DFT results

Compound  System  Functional  Average Pt–O bond length [Å]  Average Pt–N bond length [Å]  Smallest intermolecular C–H separation [Å]  Smallest intermolecular C–C separation [Å]  Smallest intermolecular H–H separation [Å]  Smallest intermolecular Pt–C separation [Å]
solid Pt(C8H8NO)2 (C8H8NO has SMILES CC([O-])=Cc1ccccn1)  molecular crystal, space group P21/c, Z = 2 in the primitive cell, hypothetical structure based on the Pd analogue  rev-vdW-DF2  2.008  2.045  2.64  3.30  2.26  3.59